Simulation summary

(2×2)-O_fcc/Ir(111) at θ_O = 0.25, O atom (in C3CoNO4; bonded to N) of reacted Co(CO)3(NO) (split into C2CoNO3 (on Ir) and CO (on Ir and O)), adsorption density 0.98 nm⁻²; PBEsol ΔSCF on r2SCAN+rVV10 geometries (remark: its lab check passed, but had no case like this; other products may be lower); core-level O 1s binding energy (from the Fermi level, calibrated to one measured line) 531.18 eV
zinc-blende AsGa (space group F-43m), Ga_As–C_As center, charge -1, atom: Ga with 4 Ga at 2.37 to 2.96 Å, part of the defect; r²SCAN; Bader charge of Ga (ground state) 0.00 e